{"formula": "amorphous phase of In-Ga-Zn-O with 3:1:1 cation stoichiometry", "case": "In atom (bonded to 6 O at 2.10 to 2.28 Å), non-defective cell, melt-quench realization 7", "xc": "LAK on r²SCAN geometries", "remark": "such values missed their lab check, which had only other elements; a learned potential made the glass", "¹¹⁵In nuclear quadrupole coupling constant (C_Q) [MHz]": 184}
{"formula": "amorphous oxide of In and Ga in the atomic ratio 2:1", "case": "In atom (bonded to 5 O at 2.00 to 2.43 Å), non-defective cell, melt-quench realization 7", "xc": "r²SCAN with semicore states", "remark": "such values missed their lab check, which had only other elements; a learned potential made the glass", "¹¹⁵In nuclear quadrupole coupling constant (C_Q) [MHz]": -306}
{"formula": "amorphous oxide of In and Zn in the atomic ratio 5:1", "case": "In atom (bonded to 5 O at 2.06 to 2.30 Å) (the higher in coupling of 2 such), non-defective cell, melt-quench realization 5", "xc": "r²SCAN with semicore states", "remark": "such values missed their lab check, which had only other elements; a learned potential made the glass", "¹¹⁵In nuclear quadrupole coupling constant (C_Q) [MHz]": 233}
{"formula": "amorphous oxide of In and Zn in the atomic ratio 2:1", "case": "In atom (bonded to 5 O; 2.57 Å from the defect) at interstitial H (charge +1; as a hydroxyl; nearest metals Zn at 2.4 Å, In at 2.6 Å, In at 2.8 Å, In at 2.9 Å and In at 3.0 Å)", "xc": "LAK on r²SCAN geometries", "remark": "such values missed their lab check, which had only other elements; a learned potential made the glass; the structure isn't a minimum in HSE06", "¹¹⁵In nuclear quadrupole coupling constant (C_Q) [MHz]": -47}
{"formula": "amorphous oxide of In and Zn in the atomic ratio 1:2", "case": "In atom (bonded to 6 O; 2.70 Å from the defect) at interstitial H (charge -1; as a hydroxyl; nearest metals Zn at 2.5 Å, Zn at 2.5 Å, In at 2.7 Å, In at 2.9 Å and Zn at 3.0 Å)", "xc": "r²SCAN", "remark": "such values missed their lab check, which had only other elements; a learned potential made the glass; it may ionize in a larger cell; metals trap two of the electrons, and in HSE06 such forms are almost never as stable as charge +1; includes a lasting rearrangement of the glass", "¹¹⁵In nuclear quadrupole coupling constant (C_Q) [MHz]": 286, "electric field gradient asymmetry parameter": 0.75}
{"formula": "amorphous In2O3", "case": "In atom (bonded to 4 O; 3.65 Å from the defect) at an O vacancy with one H 2.6 Å away (charge -1; as H on metal; the missing O was bonded to 4 In; the metals nearest to the vacant site are In at 1.8 Å, In at 2.1 Å, In at 2.3 Å, In at 3.0 Å and In at 3.9 Å)", "xc": "HSE06 on r²SCAN geometries", "remark": "such values missed their lab check, which had only other elements; a learned potential made the glass; it may ionize in a larger cell; metals trap two of the electrons, and in HSE06 such forms are almost never as stable as charge +1", "¹¹⁵In nuclear quadrupole coupling constant (C_Q) [MHz]": 408}